According to PBE, Mg₂PCl in R3m, No. 160 (+2.4% biaxial strain parallel to (0001), zero out-of-plane strain) has a calculated band gap of 0.30 eV.